HSE run on baddeleyite-type HfO2, Hf-site W neighboring a Hf vacancy (remark: the host may rearrange around W_Hf–v_Hf(+1); the host may rearrange around W_Hf–v_Hf(0); W_Hf–v_Hf can rearrange into a lower defect) finished: metastable E(+1/0) - E_VBM = 1.81 eV, metastable E_CBM - E(+1/0) = 3.88 eV
HSE run on m-ZrO2, Zr-site Sr neighboring a F interstitial (remark: Sr_Zr–F_i can rearrange into a lower defect) finished: metastable E(-2/-3) - E_VBM = 1.79 eV, metastable E_CBM - E(-2/-3) = 3.41 eV